DFT results

amorphous InGaZnO4 (cooled at 3 K/ps), Ga atom (with a share of the trapped electrons; neighbours O at 1.87, 1.87 and 1.92 Å; nearest metal In at 2.61 Å; 1.47 Å from the defect) at an O vacancy (charge 0; the missing O was bonded to 1 In, 1 Ga and 1 Zn; nearest metals Ga at 1.5 Å, Zn at 1.8 Å, In at 1.8 Å, In at 3.4 Å and Zn at 3.4 Å) by DFT (r2SCAN) (remark: such values missed their lab check; a learned potential made the glass) → NQCC C_Q for Ga-71 -20.3 MHz, quadrupole asymmetry parameter η 0.18
Ga2O3 with an amorphous structure, Ga atom (bonded to 5 O; to 4 O without the defect; 3.67 Å from the defect) at an O vacancy (charge 0; the missing O was bonded to 3 Ga; nearest metals Ga at 1.6 Å, Ga at 1.6 Å, Ga at 1.9 Å, Ga at 3.4 Å and Ga at 3.5 Å) by DFT (r2SCAN) (remark: such values missed their lab check; a learned potential made the glass) → NQCC C_Q for Ga-71 -33.3 MHz, quadrupole asymmetry parameter η 0.67